| compound | symmetry | functional | result |
|---|---|---|---|
| LaMgCu2Ge2 | P-3m1, No. 164 | r2SCAN meta-GGA | 5d orbital population per La atom (occupied states) 2.3; occupied La 5d band centre relative to EF -2.27 eV; 4f orbital population per La atom (occupied states) 0.2; occupied La 4f band centre relative to EF -1.54 eV; 3d orbital population per Cu atom (occupied states) 9.7; occupied Cu 3d band centre relative to EF -3.30 eV |
| C12H18Cu4I4N4 | P-1, No. 2 | r2SCAN+rVV10 | 2p orbital population per C atom (occupied states) 2.8; mean energy of the filled carbon 2p states measured from the valence band edge -6.50 eV; 5p orbital population per I atom (occupied states) 5.4; mean energy of the filled iodine 5p states measured from the valence band edge -3.17 eV |
| BaAu2GaSi | P4/nmm, No. 129 | r2SCAN meta-GGA | 4p orbital population per Ga atom (occupied states) 2.4; occupied Ga 4p band centre relative to EF -2.93 eV; 3p orbital population per Si atom (occupied states) 3.3; occupied Si 3p band centre relative to EF -3.07 eV |
| CoPtS4 | C2/m | r2SCAN+rVV10 | 3d orbital population per Co atom (occupied states) 7.6; occupied Co 3d band centre relative to EF -1.77 eV; 5d orbital population per Pt atom (occupied states) 8.2; occupied Pt 5d band centre relative to EF -4.26 eV; 3p orbital population per S atom (occupied states) 4.4; occupied S 3p band centre relative to EF -3.66 eV |
| CsAlH5As3O12 | Cc, No. 9 | r2SCAN meta-GGA | 4s orbital population per As atom (occupied states) 0.6; mean energy of the filled arsenic 4s states measured from the valence band edge -8.94 eV; 4p orbital population per As atom (occupied states) 1.2; mean energy of the filled arsenic 4p states measured from the valence band edge -4.84 eV; 2p orbital population per O atom (occupied states) 5.0; mean energy of the filled oxygen 2p states measured from the valence band edge -2.60 eV |
| C8H16Br4S4Sn | Cmcm, No. 63 | r2SCAN+rVV10 | 5s orbital population per Sn atom (occupied states) 1.2; mean energy of the filled tin 5s states measured from the valence band edge -7.88 eV; 5p orbital population per Sn atom (occupied states) 1.9; 2p orbital population per C atom (occupied states) 3.3; 1s orbital population per H atom (occupied states) 0.7; mean energy of the filled hydrogen 1s states measured from the valence band edge -5.70 eV |
| La2AgAu2 | P4/mbm, No. 127 | r2SCAN meta-GGA | 5d orbital population per Au atom (occupied states) 9.5; occupied Au 5d band centre relative to EF -5.18 eV |
| Zr2MnIr3Si4 | P-4m2, No. 115 | r2SCAN meta-GGA | 4d orbital population per Zr atom (occupied states) 3.0; occupied Zr 4d band centre relative to EF -2.44 eV; 3d orbital population per Mn atom (occupied states) 5.7; occupied Mn 3d band centre relative to EF -2.83 eV; 5d orbital population per Ir atom (occupied states) 8.1; occupied Ir 5d band centre relative to EF -3.65 eV |
| Tl2Ra2Ca2Cu3O10 | Imm2, No. 44 | r2SCAN+U | 2p orbital population per O atom (occupied states) 5.1; occupied O 2p band centre relative to EF -3.00 eV |
| Pd4AgBi | C2/m, No. 12 | r2SCAN meta-GGA | 4d orbital population per Pd atom (occupied states) 9.4; occupied Pd 4d band centre relative to EF -2.46 eV; 4d orbital population per Ag atom (occupied states) 9.8; occupied Ag 4d band centre relative to EF -4.69 eV; 6s orbital population per Bi atom (occupied states) 1.7; occupied Bi 6s band centre relative to EF -11.39 eV |
| CaLaPd8B2 | P6/mmm, No. 191 | r2SCAN meta-GGA | 5d orbital population per La atom (occupied states) 1.9; occupied La 5d band centre relative to EF -2.49 eV; 4f orbital population per La atom (occupied states) 0.2; occupied La 4f band centre relative to EF -1.94 eV; 4d orbital population per Pd atom (occupied states) 9.3; occupied Pd 4d band centre relative to EF -3.22 eV |
| Sr2Pd4Ga3Ge | P-4m2, No. 115 | r2SCAN meta-GGA | 4d orbital population per Pd atom (occupied states) 9.3; occupied Pd 4d band centre relative to EF -3.39 eV; 4s orbital population per Ga atom (occupied states) 1.4; occupied Ga 4s band centre relative to EF -6.44 eV; 4p orbital population per Ga atom (occupied states) 2.2; occupied Ga 4p band centre relative to EF -2.69 eV |
| WMoSe2S2 | P-3m1 | r2SCAN+rVV10 | 5d orbital population per W atom (occupied states) 4.9; mean energy of the filled tungsten 5d states measured from the valence band edge -3.99 eV; 4d orbital population per Mo atom (occupied states) 5.3; mean energy of the filled molybdenum 4d states measured from the valence band edge -2.95 eV; 4p orbital population per Se atom (occupied states) 4.2; mean energy of the filled selenium 4p states measured from the valence band edge -3.48 eV |
| La2TiPt4Sn3 | P-4m2, No. 115 | r2SCAN meta-GGA | 5d orbital population per Pt atom (occupied states) 9.0; occupied Pt 5d band centre relative to EF -3.62 eV; 5s orbital population per Sn atom (occupied states) 1.4; occupied Sn 5s band centre relative to EF -8.10 eV; 5p orbital population per Sn atom (occupied states) 2.8; occupied Sn 5p band centre relative to EF -3.34 eV |
| RbCd2InCl6 | C2/c, No. 15 | r2SCAN+rVV10 | 5p orbital population per In atom (occupied states) 0.9; 3p orbital population per Cl atom (occupied states) 5.6; mean energy of the filled chlorine 3p states measured from the valence band edge -2.63 eV |
| La2Ni6B | R-3m, No. 166 | r2SCAN meta-GGA | 5d orbital population per La atom (occupied states) 2.6; occupied La 5d band centre relative to EF -3.29 eV; 4f orbital population per La atom (occupied states) 0.3; occupied La 4f band centre relative to EF -2.28 eV; 3d orbital population per Ni atom (occupied states) 8.9; occupied Ni 3d band centre relative to EF -2.18 eV |